{"compound": "the gas-phase dissociation SiBr4 → SiBr3 + Br", "method": "B2GP-PLYP-D3(BJ)//ωB97X-D3(BJ)", "remark": "not checked against measurements", "BDE(0 K) [eV]": 3.71}
{"compound": "gaseous AlHMe2", "system": "name: hydridodimethylaluminium (DMAH)", "method": "ωB97X-D3(BJ)", "centre-to-ligand Al–H distance [Å]": 1.591, "centre-to-ligand Al–C distance [Å]": 1.955, "θ(C–Al–C) [deg]": 121, "min ∠C-Al-H [deg]": 119, "maximum C-Al-H angle [deg]": 120}
{"compound": "clean (010) face of orthorhombic NiSi (Pnma, shortest axis b)", "system": "C atom (bonded to 2 H, C and Ga; one of 2 alike) of intact adsorbed GaEt3, surface coverage 0.89 nm⁻²", "method": "RPBE ΔSCF on r2SCAN+rVV10 geometries", "remark": "its lab check passed, but had no case like this; the thin slab distorts; the surface is metastable, as it has a lower form; partly dissociated, with a bond stretched by over 18%; at best metastable, as a reacted form is lower", "C 1s core-level binding energy (CLBE, Fermi-level reference, aligned to one measured peak) [eV]": 283.46}
{"compound": "scission of surface-bound BH₂OH into surface-bound BH₂ and OH on Ru(0001)", "method": "harmonic transition-state theory on RPBE//rev-vdW-DF2", "log10 k_f(200 °C) in s⁻¹": -1.5, "log10 k_f(300 °C) in s⁻¹": 1.1, "log10 k_f(400 °C) in s⁻¹": 2.9, "lg(k_rev/s⁻¹) at 300 °C, site-normalised, unit coverages": 8.3, "log10 of the reaction probability per gas-surface collision at 300 °C": -4.3}
{"compound": "Al(CH3)F2 adsorbed on Mo(111)", "method": "detailed balance with unit sticking on RPBE//rev-vdW-DF2", "remark": "the same calculation in rev-vdW-DF2 missed its lab check on binding energies", "log10(k_d/s⁻¹) for desorption at 200 °C": -4.1, "log10(k_d/s⁻¹) for desorption at 300 °C": -0.3, "log10(k_d/s⁻¹) for desorption at 400 °C": 2.4}
{"compound": "SiOCN glass (H atomic fraction 11%, model stoichiometry Si₄₀O₄₀N₁₈C₁₀H₁₄)", "system": "reaction Si-O + HF → Si-F + H-O of one molecule with one Si-O bond, minimum over the sampled bonds of this type", "method": "PBE0-D3(BJ) on r2SCAN+rVV10 geometries", "remark": "the same calculation in r2SCAN+rVV10 missed its lab check on reaction energies; the glass is a bond-switching model", "product-state energy with the free molecule plus empty glass as the zero of energy (negative = more stable) [eV]": -1.26}
{"compound": "Hf", "space_group": "P63/mmc", "system": "extrinsic stacking fault on (0001)", "method": "r²SCAN", "remark": "not checked against measurements", "planar fault energy [mJ/m²]": 494, "unrelaxed fault energy [mJ/m²]": 513}
{"compound": "Ir(111), with a quarter layer of O in fcc hollows (2×2)", "system": "F atom (bonded to Ir of the surface; one of 2 alike) of reacted SF4 (split into F2OS (with O from the slab, on Ir) and 2 × F (on Ir)), coverage 0.98 per nm²", "method": "r2SCAN on r2SCAN+rVV10 geometries", "remark": "other products may be lower", "initial-state Bader charge of F (no core hole) [e]": -0.58, "Bader charge of F with the core hole (hole charge included) [e]": 0.00, "extra electrons in the adsorbate's Bader volumes with the core hole relative to the ground state (overestimate of charge transfer)": 0.51}